* Ba2LaSbO6 (space group Fm-3m): r2SCAN cell volume per atom 16 Å3/atom
* CsYCo2Br8 (space group C2/m, #12): r2SCAN+U+rVV10 cell volume per atom 34 Å3/atom
* CrFe4Pt (space group F-43m, #216): r2SCAN cell volume per atom 13 Å3/atom
* NiClF3 (space group P1): r2SCAN+U+rVV10 cell volume per atom 16 Å3/atom